DFT results

bare Ru(0001) versus amorphous Al2O3 with 7.2 F per nm², initial uptake of (1-ethyl-1,4-cyclohexadiene)(ethylbenzene)ruthenium with no inhibitor, precursor at 10 Pa | transition-state theory on rev-vdW-DF2//r2SCAN+rVV10 (no better than guessing on published processes) (remark: this method missed its lab check on sticking probabilities; first steps on ideal surfaces, not a film's selectivity; one patch of a glass that a learned potential made; the slab has a lower form; this approach missed its lab check on selectivity; uptake on Ru(0001) may be too high; uptake on fluorinated Al2O3 is rough) | log10 of the uptake rate on Ru(0001) over that on fluorinated Al2O3 (150 °C): 16.1 | log10 of the uptake rate on Ru(0001) over that on fluorinated Al2O3 (250 °C): 13.7 | log10 of the uptake rate on Ru(0001) over that on fluorinated Al2O3 (350 °C): 12.0